Calculated properties

crystal, symmetry, case, theory, remark, result
monoclinic AlAgCl4, C2/m, -, PBE+D3(BJ), -, electron band mass 0.40 m_e
trigonal TiMgCs2Br6, P-3m1, -, PET-OMat-S (machine-learned potential), -, formation energy -1.65 eV per atom
Al6PAs3Sb2, Cm, "neutral As vacancy (site 3 of 3), 36-atom cell, from the pure elements", PET-OMat-S (machine-learned potential), -, formation energy E_f 3.80 eV
rhombohedral GeSb2Se4, R3m, -, DFT-LDA, -, lowest zone-centre optic mode frequency (negative when imaginary) 49.46 cm⁻¹
rhombohedral K2HCl, R-3m, -, PET-OMAD-S (machine-learned potential), -, lowest zone-centre optic mode frequency (negative when imaginary) 90.30 cm⁻¹
(110) orthorhombic NiIrGeSi surface, Pmm2, 4.5 Å film, r²SCAN, -, vacuum work function 4.99 eV
(11-20) rhombohedral Ge5Si3C2 surface, R3m, 7.2 Å film, PBE+D3, -, density of states within about 0.2 eV of the Fermi energy 0.294 states/eV per atom
orthorhombic NiPtV, Imm2, -, PET-OMat-S (machine-learned potential), -, lowest zone-centre optic mode frequency (negative when imaginary) 140.2 cm⁻¹
tetragonal AlCuGe2P4, I-4, "Si at the Al position, 1 in 4", DFT-LDA, doubtful: it includes the strain energy of another functional's geometry, substitution energy 1.26 eV
hexagonal ZnRbCl3, P63/mmc, -, optB88-vdW, -, single-crystal elastic constant C44 1.60 GPa; Poisson's ratio (Voigt–Reuss–Hill average) 0.363
Si5C3Ge2, R3m, -, DFT-LDA, -, density of states within about 0.4 eV of the Fermi energy 0.188 states/eV per atom
(001) monoclinic HfO2 surface, -, 7.8 Å film, GGA-PBEsol, -, specific surface energy 1.60 J m⁻²
(100) monoclinic ScInO3 surface, C2/m, 23.0 Å film, GGA-PBEsol, -, specific surface energy 0.99 J m⁻²
trigonal Bi2In2Eu, P-3m1, -, GGA-PBEsol, -, maximum atom-resolved spin moment 6.889 Bohr magnetons
Zr5AlSn3, P63/mcm, -, r²SCAN, -, density of states within about 0.4 eV of the Fermi energy 0.585 states/eV per atom
(11-20) trigonal AlBNP surface, P3m1, 11.1 Å film, MS2, doubtful: it includes the strain energy of another functional's geometry, specific surface energy 1.40 J m⁻²
trigonal V2N3, P-3m1, "Mo at the vanadium position, 1 in 14", r²SCAN, -, density of states within about 0.4 eV of the Fermi energy 0.453 states/eV per atom
(100) monoclinic TaTiGe2Si2 surface, C2, 10.6 Å film, GGA-PBE, -, vacuum work function 4.45 eV
Hf2Ta3Nb3C8, Cm, -, r²SCAN, -, density of states within about 0.4 eV of the Fermi energy 0.301 states/eV per atom
tetragonal Cu2CeGe2, I4/mmm, "Sb at the Ge position, 1 in 10", GGA-PBE, -, cell length a 4.189 Å; lattice constant c 10.34 Å; average bond length at the dopant site (5 nearest neighbors) 2.647 Å; per-atom volume change ΔV/V0 2.427 %
(001) monoclinic MnBa2O3 surface, C2/c, 6.3 Å film, GGA-PBE, not the ground state, conduction band minimum below the vacuum level 1.74 eV
orthorhombic Li5NaS6, Amm2, -, GGA-PBEsol, -, atomic volume 17.4 A^3/atom
(010) monoclinic Al4PAs2Sb surface, Cm, 8.1 Å film, GGA-PBEsol, -, specific surface energy 0.73 J m⁻²
tetragonal NiFe2Ir, P4/mmm, -, GGA-PBEsol, "doubtful: the average over energy may be far from the value at the Fermi level itself, and can even change the other way", density of states within about 0.4 eV of the Fermi energy 1.248 states/eV per atom; spin polarisation of the electronic states near the Fermi level -27.76 %